## C14H3F4 [P-6]
r2SCAN results
E_form: -0.54 eV/atom

## La4IrO7 (lanthanum iridium oxide) [C2/m]
r2SCAN results
E_form: -3.15 eV/atom

## Y3O2Cl [P6_3/mmc]
r2SCAN results
E_form: -2.49 eV/atom

## Hf4Ru3CuSb4 (hafnium ruthenium copper antimonide) [P-43m]
r2SCAN results
E_form: -0.64 eV/atom